With r2SCAN, we obtain for the (100) surface of VRu4Ge3 [I4/mmm] (8.4 Å film) a computed electronic band gap of 0.0 eV.